Q: What does r2SCAN give for ordered CdS<sub>0.75</sub>Te<sub>0.25</sub> (010) (Cm, monoclinic) (slab thickness = 6.4 Å)?
A: The electron affinity is 3.79 eV.

Q: What does TM give for Cl replacing Se (8-fold site) in Pd<sub>3</sub>Se<sub>2</sub> (Cmcm, orthorhombic) (1/12 substitution) (remark: doubtful: it includes the strain energy of another functional's geometry)?
A: The substitution energy is 0.42 eV.

Q: What does PBEsol+SOC give for Cs2LiCrBr6 (P-3m1)?
A: The total magnetic moment per atom is 0.30 Bohr magnetons per atom.

Task: estimate the HSE06 result for S replacing I (site 2 of 2) in I<sub>3</sub>InSn (Cmcm, orthorhombic) (1/18 substitution).
Answer: a-axis length 4.579 Å, b 15.22 Å, lattice parameter c 11.85 Å, average bond length at the dopant site (4 nearest neighbors) 2.954 Å and volume change per atom 0.027 %

Task: estimate the HISS result for ordered In<sub>0.6</sub>Ga<sub>0.4</sub>As<sub>0.2</sub>Sb<sub>0.8</sub> (Cm, monoclinic).
Answer: electron effective mass 0.03 m_0

Task: estimate the PBEsol result for Al<sub>4</sub>Co<sub>2</sub>Ni (11-20) (R3m, rhombohedral) (slab thickness = 6.8 Å).
Answer: total magnetic moment per atom 0.24 Bohr magnetons per atom

Q: What does PBEsol give for La2FeCo3As2N2 (Cm)?
A: The calculated band gap E<sub>g</sub> is 0.00 eV.

Q: What does r²SCAN-L give for S<sub>6</sub>SnTaTi (Cm, monoclinic)?
A: The mean density of states in a window of roughly ±0.4 eV centred on E<sub>F</sub> is 0.345 states/eV per atom.

Task: estimate the PBEsol result for Mo<sub>5</sub>Ta (C2/m, monoclinic).
Answer: bulk modulus B 271 GPa

Q: What does PBEsol give for Au<sub>3</sub>Cu<sub>7</sub> (C2/m, monoclinic)?
A: The bulk modulus B is 171 GPa.

Q: What does PBEsol give for Hf replacing Nb in Ba<sub>3</sub>Nb<sub>2</sub>O<sub>9</sub>Sr (P-3m1, trigonal) (1/4 substitution)?
A: The substitution energy is 0.91 eV.

Task: estimate the PBEsol result for RbNbCl6 (R-3).
Answer: bulk modulus B 10 GPa

Task: estimate the PBEsol result for B<sub>6</sub>Nb<sub>7</sub>S (P-1, triclinic) (dopants close together).
Answer: mean density of states in a window of roughly ±0.4 eV centred on E<sub>F</sub> 0.374 states/eV per atom

Task: estimate the PBEsol result for Mo<sub>2</sub>V<sub>7</sub>W<sub>2</sub> (001) (C2/m, monoclinic) (slab thickness = 17.1 Å).
Answer: surface energy σ 3.17 J/m^2

Task: estimate the r2SCAN result for the (001) surface of Zr2TiRh3 (Immm) (21.9 Å film).
Answer: mean density of states in a window of roughly ±0.2 eV centred on E<sub>F</sub> 0.476 states/eV per atom

Q: What does TM give for a neutral Tl vacancy in TlAt (Fm-3m) (32-atom cell)?
A: The calculated widest gap in the density of states around E<sub>F</sub> is 1.641 eV and the calculated energy gap between occupied and unoccupied states is 0.000 eV.